Computed values

Crystal & Symmetry & lab value & Theory & Remark & Result \\
\hline
vertical WTe2/MoTe2 heterostructure of monolayers & - & - & r²SCAN+rVV10 with HSE06 band edges & - & conduction band lineup (WTe2 measured from MoTe2) 0.0901 eV \\
InRu electrode on a-HfO2 & - & - & DFT (r2SCAN) & a learned potential made the glass & electrode work function (WF) after interface cleavage 4.15 eV; unrelaxed work of separation 0.661 J m⁻² \\
HP3-silicon disulfide & - & SiS2 (Ibam): cohesive energy = 4.21 eV per atom (heats of formation); SiS2 (orthorhombic, Ibam): density = 2.02 g/cm³ & DFT (r2SCAN) & - & theoretical density 2.28 g/cm3; energy above the convex hull of competing phases 22 meV per atom; atomization energy per atom 4.26 eV/atom \\
two-layer VI2 & - & - & r²SCAN+rVV10 & - & work of separation W_sep 0.208 J m⁻²; shear-mode force constant per unit area 10.0 GPa/nm; vertical gap between the layers' outermost atomic centres 3.53 Å \\
SrMg2Bi2(0001) [P-3m1] on GeTe(111) [Fm-3m] & - & - & r²SCAN+rVV10 & - & W_sep 0.553 J m⁻²; shortest interatomic distance across the interface 2.69 Å; interfacial dipole -0.685 eV \\
Ba2PCl(01-12) [R-3m] on Al2O3(0001) [R-3c], lattice match 3 & - & - & r²SCAN+rVV10 & - & W_sep 1.52 J m⁻²; shortest interatomic distance across the interface 2.38 Å; interfacial dipole -1.35 eV \\
Fe3Al(100) [Fm-3m] on CoO(100) [Fm-3m] & - & - & r²SCAN+rVV10 & - & shortest interatomic distance across the interface 1.89 Å; interfacial dipole 0.228 eV \\
NiAl(110) [Pm-3m] on Rb2Te(110) [Fm-3m], lattice match 2 & - & - & r²SCAN+rVV10 & - & shortest interatomic distance across the interface 2.66 Å; interfacial dipole 2.53 eV \\
Pt(111) [Fm-3m] on ZrTe(10-11) [P-6m2] & - & - & r²SCAN+rVV10 & - & shortest interatomic distance across the interface 2.55 Å; contact potential difference Φ(Pt) − Φ(ZrTe) 2.65 eV \\
Na(110) on HfO2(111) (baddeleyite structure) & - & - & r²SCAN+rVV10 with HSE06 band edges & - & n-type Schottky barrier height 0.838 eV \\
film of Na(110) on ZrO2(001) (tetragonal zirconia type) & - & - & r²SCAN+rVV10 & - & interfacial distance 1.61 Å \\
Cs2ZrCl6(110) [Fm-3m] grown on InP(110) [F-43m] & - & - & r²SCAN+rVV10 with HSE06 band edges & - & valence band lineup (Cs2ZrCl6 measured from InP) -2.91 eV; conduction band lineup (Cs2ZrCl6 measured from InP) 0.628 eV \\
wurtzite zinc selenide & P63mc & - & an estimate of the branch point (r²SCAN) & - & charge neutrality level (CNL) measured from the top of the valence band 1.20 eV \\
film of Au(111) on rock salt-type VN(110) & - & - & r²SCAN+rVV10 & - & W_sep 2.12 J m⁻²; interfacial work of adhesion (bounded above by 2γ of the metal) 2.12 J m⁻²; contact angle (CA) 43.3 deg; interfacial distance 2.26 Å \\
Au(100) [Fm-3m] on Ba2ZnN2(001) [I4/mmm] & - & - & r²SCAN+rVV10 & - & shortest interatomic distance across the interface 3.58 Å; interfacial dipole 3.48 eV \\
In(101) [I4/mmm] on Hf3Si2(110) [P4/mbm], lattice match 3 & - & - & r²SCAN+rVV10 & - & W_sep 2.97 J m⁻²; shortest interatomic distance across the interface 2.95 Å; contact potential difference Φ(In) − Φ(Hf3Si2) -0.195 eV \\